| Formula | Symmetry | System | Method | Remark | Specific surface energy [J/m^2] |
|---|---|---|---|---|---|
| GaGeMn₂Th | I4mm, no. 107 | (103) facet | DFT-r2SCAN | - | 1.28 |
| La₂MoO₆ | P-1, no. 2 | (100) facet | DFT-r2SCAN | - | 0.38 |
| Al₄Cu₃Mn | R-3m, no. 166 | (10-11) facet | DFT-r2SCAN | - | 1.43 |
| Li₃O₄V | Pmn2₁, no. 31 | (120) facet | DFT-r2SCAN | - | 0.56 |
| CrO₂Sc | P2/c, no. 13 | (001) facet | DFT-r2SCAN | - | 0.86 |
| K₁₄O₁₆P₄Se₃ | P1, no. 1 | (1-11) facet | DFT-r2SCAN | - | 0.34 |
| S₄SnTl₄ | P2/m, no. 10 | (100) facet | r2SCAN+rVV10 | - | 0.22 |
| FeN₂Th | P4/mmm, no. 123 | (001) facet | DFT-r2SCAN | - | 1.83 |
| GeS₄Zn₂ | I-4, no. 82 | (103) facet | DFT-r2SCAN | may be polar | 0.64 |
| Co₃Mn₂ | R-3m, no. 166 | (0001) facet | DFT-r2SCAN | - | 2.36 |
| CaCd₄F₅H₆O₇Tl | Pm, no. 6 | (10-1) facet | r2SCAN+rVV10 | - | 0.74 |
| orthorhombic S₂Si | - | (100) facet | DFT-r2SCAN | - | 0.03 |
| LaO₃W | Pnma, no. 62 | (021) facet | DFT-r2SCAN | - | 1.31 |
| RbTe₂Ti | R-3m, no. 166 | (11-20) facet | DFT-r2SCAN | - | 0.24 |
| MnSi | P2₁/c, no. 14 | (012) facet | DFT-r2SCAN | - | 1.56 |
| Co₉Ta₂Ti | P-3m1, no. 164 | (10-11) facet | DFT-r2SCAN | - | 2.76 |